First-principles data

GGA-PBEsol gives the band of the Si-H stretch of SiH bonded to three Si (the lower in wavenumber of 2 such; one mode per cell) at the reacting site after the step Si-H* + SiMe3(NMe2) → Si-SiMe3* + HNMe2 on Si(110) with each topmost Si atom capped by a single H (1.3 nm² surface cell) (remark: not checked against measurements; the product may have lower forms) an IR band intensity per simulation cell (electric field along the surface normal) of 4.2 km/mol.

GGA-PBEsol predicts that the band of the Si-H stretch of SiH3 bonded to O (2 modes per cell) at the reacting site after the step Hf-O-H* + SiH3(NiPr2) → Hf-O-SiH3* + HNiPr2 (earlier: HfCl4 binds at O-H and loses Cl as HCl, then H2O replaces the grafted group's Cl with OH, releasing HCl (three times)) on (101)-oriented alpha-cristobalite SiO2 with 4.9 Q3 Si-OH surface sites per nm² (1.6 nm² surface cell) (remark: not checked against measurements; the product may have lower forms; rough, from few k-points) has an absolute IR intensity A per cell (E ∥ surface, both directions summed) of 160 km/mol.